Simulation summary

LDA predicts that ZnC2N2S2 (C2/m) has a conduction-band effective mass of 0.99 m_0.

rVV10 gives AlMgBF₈ (Cm, monoclinic) a conduction-band effective mass of 0.61 m_0.

r²SCAN gives ZnMg₃CdSTe₄ (Cm, monoclinic) a conduction-band effective mass of 0.20 m_0.

HSE06 predicts that ordered Cd₀.₆Zn₀.₄Te (Imm2, orthorhombic) has a conduction-band effective mass of 0.10 m_0.

r2SCAN+D3(BJ) predicts that LaLuY2O6 (Pm) has a conduction-band effective mass of 1.20 m_0.

r2SCAN+D3(BJ) predicts that ordered Sn₀.₅Ge₀.₅As (Cm, monoclinic) has a conduction-band effective mass of 0.10 m_0.

r²SCAN gives Sr₃Ba₃O₂S₄ (Cm, monoclinic) (remark: doubtful) a conduction-band effective mass of 0.48 m_0.

PBEsol gives GaInB₂N₄ (I4̄2m, tetragonal) a conduction-band effective mass of 0.28 m_0.

PBEsol gives CsN₃ (R3̄m, rhombohedral) a conduction-band effective mass of 0.83 m_0.

PBEsol gives RhHfLiGe (F4̄3m, cubic) a conduction-band effective mass of 0.59 m_0.

OFR2 gives Bi₂SrBaO₂Te₃ (Cm, monoclinic) (remark: doubtful) a conduction-band effective mass of 0.40 m_0.

MS2 gives PbIrZrLi (F4̄3m, cubic) a conduction-band effective mass of 5.21 m_0.

MN15-L gives PbZn3SSe3 (P3m1) a conduction-band effective mass of 0.84 m_0.

r²SCAN gives CdSr₂Se₂F₂ (P4̄m2, tetragonal) a conduction-band effective mass of 0.30 m_0.

PBEsol predicts that Sc₄Sr₃O₉ (R3, rhombohedral) has a conduction-band effective mass of 0.71 m_0.

HISS predicts that MnFr₂I₆ (Fm3̄m, cubic) has a conduction-band effective mass of 0.33 m_0.

TASK gives ZnBaAsH (P4/nmm, tetragonal) a conduction-band effective mass of 0.22 m_0.

LAK predicts that PbMgSe₂ (Pmn2₁, orthorhombic) has a conduction-band effective mass of 0.50 m_0.

PBEsol predicts that ordered Sr₀.₂₅Ca₀.₇₅S (Cmmm, orthorhombic) (remark: doubtful) has a conduction-band effective mass of 0.40 m_0.

LDA gives Sr₂AgBr₅ (C2/c, monoclinic) a conduction-band effective mass of 0.30 m_0.

LMBJ predicts that ScYO₂S (P4mm, tetragonal) has a conduction-band effective mass of 0.83 m_0.

r²SCAN gives Cd3ZnSe2Te2 (Amm2) a conduction-band effective mass of 0.10 m_0.

r²SCAN gives Sc₂Sr₂O₅ (P4/mmm, tetragonal) a conduction-band effective mass of 0.76 m_0.

HSE06 gives HgCd₃SSe₃ (Pm, monoclinic) a conduction-band effective mass of 0.10 m_0.